{"formula": "BN", "sg": "F-43m", "case": "H on N's site, neutral, H relaxed off the site, 1e20 defects/cm³", "xc": "r2SCAN + T-matrix and Boltzmann transport", "remark": "this method missed its lab check", "mean phonon-defect scattering rate at 3 THz (force-constant perturbation only) [ns⁻¹]": 1.6, "mean phonon-defect scattering rate at 4 THz (force-constant perturbation only) [ns⁻¹]": 12, "mean phonon-defect scattering rate at 6 THz (force-constant perturbation only) [ns⁻¹]": 180, "mean phonon-defect scattering rate at 8 THz (force-constant perturbation only) [ns⁻¹]": 41, "mean phonon-defect scattering rate at 12 THz (force-constant perturbation only) [ns⁻¹]": 190, "mean phonon-defect scattering rate at 16 THz (force-constant perturbation only) [ns⁻¹]": 130}
{"formula": "corundum-type gallia", "case": "Ni substitutional on Ga, q = -1, S = 2/2, without phonon–carrier scattering, n_def = 1×10²⁰ cm⁻³", "xc": "HSE06 (partly with r2SCAN force constants) + T-matrix and Boltzmann transport", "remark": "the same calculation in r2SCAN missed its lab check on dopants that give free carriers; the defect's scattering is probably a little low; leaves out scattering by the defect's spin or reorientation", "mean phonon-defect scattering rate at 1.5 THz (force-constant perturbation only) [ns⁻¹]": 0.083, "mean phonon-defect scattering rate at 2 THz (force-constant perturbation only) [ns⁻¹]": 0.33, "mean phonon-defect scattering rate at 3 THz (force-constant perturbation only) [ns⁻¹]": 2.7, "mean phonon-defect scattering rate at 4 THz (force-constant perturbation only) [ns⁻¹]": 15, "mean phonon-defect scattering rate at 6 THz (force-constant perturbation only) [ns⁻¹]": 12, "mean phonon-defect scattering rate at 8 THz (force-constant perturbation only) [ns⁻¹]": 24}
{"formula": "4H-silicon carbide", "case": "Al substitutional on C, 4H polytype, Al on the hexagonal C site and relaxed off it, resembling an interstitial next to a vacancy, q = +3, 2 unpaired electrons, carrier scattering excluded, 1e20 defects/cm³", "xc": "r2SCAN + T-matrix and Boltzmann transport", "remark": "this method missed its lab check on dopants that give free carriers; the defect's scattering is probably a little low; leaves out scattering by the defect's spin or reorientation", "mean phonon-defect scattering rate at 2 THz (force-constant perturbation only) [ns⁻¹]": 1.2, "mean phonon-defect scattering rate at 3 THz (force-constant perturbation only) [ns⁻¹]": 8.2, "mean phonon-defect scattering rate at 4 THz (force-constant perturbation only) [ns⁻¹]": 49, "mean phonon-defect scattering rate at 6 THz (force-constant perturbation only) [ns⁻¹]": 360, "mean phonon-defect scattering rate at 8 THz (force-constant perturbation only) [ns⁻¹]": 180, "mean phonon-defect scattering rate at 12 THz (force-constant perturbation only) [ns⁻¹]": 180}
{"formula": "AlN (aluminum nitride)", "case": "interstitial Co, [defect] = 1×10²⁰ cm⁻³, q = -1, ignoring scattering from mobile carriers", "xc": "HSE06 (partly with r2SCAN force constants) + T-matrix and Boltzmann transport", "remark": "the same calculation in r2SCAN missed its lab check on dopants that give free carriers; the defect's scattering is probably a little low; from a small supercell, whose images affect the defect strongly", "mean phonon-defect scattering rate at 2 THz (force-constant perturbation only) [ns⁻¹]": 0.20, "mean phonon-defect scattering rate at 3 THz (force-constant perturbation only) [ns⁻¹]": 1.2, "mean phonon-defect scattering rate at 4 THz (force-constant perturbation only) [ns⁻¹]": 4.3, "mean phonon-defect scattering rate at 6 THz (force-constant perturbation only) [ns⁻¹]": 41, "mean phonon-defect scattering rate at 8 THz (force-constant perturbation only) [ns⁻¹]": 150, "mean phonon-defect scattering rate at 12 THz (force-constant perturbation only) [ns⁻¹]": 180}